Formula & System & Theory & Remark & Result \\
\hline
InGaZnO$_{4}$ with an amorphous structure & Zn atom (bonded to 5 O; to 4 O without the defect; 3.44 Å from the defect) at interstitial H (charge +1; as a hydroxyl; nearest metals Ga at 2.4 Å, Zn at 2.6 Å, Ga at 2.6 Å, Ga at 3.1 Å and Zn at 3.1 Å) & r2SCAN & such values missed their lab check; a learned potential made the glass & nuclear quadrupole coupling constant C_Q of ⁶⁷Zn 34.2 MHz; asymmetry parameter η of the electric field gradient tensor 0.10 \\
amorphous In-Zn oxide (In:Zn = 1:2) & Zn atom (bonded to 4 O at 1.94 to 2.03 Å) (the higher in coupling of 2 such), defect-free, quenched sample 2 & r2SCAN & such values missed their lab check; a learned potential made the glass & nuclear quadrupole coupling constant C_Q of ⁶⁷Zn 11.8 MHz; asymmetry parameter η of the electric field gradient tensor 0.61 \\
amorphous In-Zn-O with In:Zn = 1:3 & Zn atom (bonded to 3 O; 2.12 Å from the defect) at an O vacancy (charge 0; the missing O was bonded to 2 In and 2 Zn; nearest metals In at 1.4 Å, Zn at 2.1 Å, In at 2.7 Å, Zn at 3.2 Å and Zn at 3.3 Å) & HSE06 on r²SCAN geometries & such values missed their lab check; a learned potential made the glass; includes a lasting rearrangement of the glass & nuclear quadrupole coupling constant C_Q of ⁶⁷Zn -15.1 MHz \\